Computed values

crystal; case; theory; remark; result
gas-phase reaction InMe2Et → InMe2 + Et; -; ωB97M-V//PBE0-D3(BJ); not checked against measurements; "bond dissociation enthalpy at 298 K 245.4 kJ mol⁻¹; Gibbs free energy change of the reaction at 298 K and 1 bar 196 kJ mol⁻¹; Gibbs free energy change of the reaction at 500 K and 1 bar 160 kJ mol⁻¹; Gibbs free energy change of the reaction at 700 K and 1 bar 125 kJ mol⁻¹"
gas-phase reaction In(dmp) → In + dmp; dmp: 3-dimethylaminopropyl; r²SCAN-D4//PBE0-D3(BJ); "not checked against measurements; spin-orbit coupling is treated only roughly"; bond dissociation enthalpy at 298 K 225.1 kJ mol⁻¹
gas-phase reaction Ga(OH) → Ga + OH; -; PBE0-D3(BJ); not checked against measurements; "bond dissociation enthalpy at 298 K 442.1 kJ mol⁻¹; reaction entropy ΔS_r (298 K, 1 bar) 105 J/(mol K)"
gas-phase reaction SiH3(hmds) → SiH3 + hmds; hmds: bis(trimethylsilyl)amido; CCSD(T)//PBE0-D3(BJ); not checked against measurements; bond dissociation enthalpy at 298 K 450.7 kJ mol⁻¹
the gas-phase reaction NbCl5(AsH3) → NbCl5 + AsH3; -; CCSD(T)//PBE0-D3(BJ); not checked against measurements; bond dissociation enthalpy at 298 K 43.4 kJ mol⁻¹
gas-phase reaction SnMe3F → SnMe2F + Me; -; ωB97M(2)//PBE0-D3(BJ); -; bond dissociation enthalpy at 298 K 298.0 kJ mol⁻¹
the gas-phase reaction B(tBu)3 → B(tBu)2 + tBu; -; CCSD(T)//PBE0-D3(BJ); not checked against measurements; bond dissociation enthalpy at 298 K 317.9 kJ mol⁻¹
gas-phase reaction AlMe2(OMe) → AlMe(OMe) + Me; -; ωB97M(2)//PBE0-D3(BJ); not checked against measurements; bond dissociation enthalpy at 298 K 350.8 kJ mol⁻¹
gas-phase reaction YBr3 → YBr2 + Br; -; PBE0-D3(BJ); not checked against measurements; "bond dissociation enthalpy at 298 K 445.6 kJ mol⁻¹; reaction entropy ΔS_r (298 K, 1 bar) 137 J/(mol K)"
gas-phase reaction BMe2(NMe2) → BMe2 + NMe2; -; ωB97M(2)//PBE0-D3(BJ); not checked against measurements; bond dissociation enthalpy at 298 K 524.4 kJ mol⁻¹
the gas-phase reaction Al(mmp)3 → Al(mmp)2 + mmp; mmp: 1-methoxy-2-methyl-2-propoxo; r²SCAN-D4//PBE0-D3(BJ); not checked against measurements; bond dissociation enthalpy at 298 K 482.1 kJ mol⁻¹
gas-phase reaction GeMe3(NCO) → GeMe3 + NCO; -; ωB97M-V//PBE0-D3(BJ); not checked against measurements; "bond dissociation enthalpy at 298 K 438.1 kJ mol⁻¹; Gibbs free energy change of the reaction at 298 K and 1 bar 392 kJ mol⁻¹; Gibbs free energy change of the reaction at 500 K and 1 bar 360 kJ mol⁻¹; Gibbs free energy change of the reaction at 700 K and 1 bar 327 kJ mol⁻¹"
gas-phase reaction TeI → Te + I; -; r²SCAN-D4//PBE0-D3(BJ); spin-orbit coupling is treated only roughly; bond dissociation enthalpy at 298 K 186.4 kJ mol⁻¹
the gas-phase reaction GaMe2(vinyl) → GaMe2 + vinyl; -; ωB97M-V//PBE0-D3(BJ); not checked against measurements; "bond dissociation enthalpy at 298 K 353.7 kJ mol⁻¹; Gibbs free energy change of the reaction at 298 K and 1 bar 304 kJ mol⁻¹; Gibbs free energy change of the reaction at 500 K and 1 bar 269 kJ mol⁻¹; Gibbs free energy change of the reaction at 700 K and 1 bar 234 kJ mol⁻¹"
gas-phase reaction GaMe2(NMe2) → GaMe(NMe2) + Me; -; r²SCAN-D4//PBE0-D3(BJ); not checked against measurements; bond dissociation enthalpy at 298 K 296.4 kJ mol⁻¹
gas-phase reaction Mn(OAc)2 → Mn(OAc) + OAc; -; ωB97M-V//PBE0-D3(BJ); "not checked against measurements; the functionals disagree widely"; "bond dissociation enthalpy at 298 K 483.3 kJ mol⁻¹; Gibbs free energy change of the reaction at 298 K and 1 bar 426 kJ mol⁻¹; Gibbs free energy change of the reaction at 500 K and 1 bar 385 kJ mol⁻¹; Gibbs free energy change of the reaction at 700 K and 1 bar 344 kJ mol⁻¹"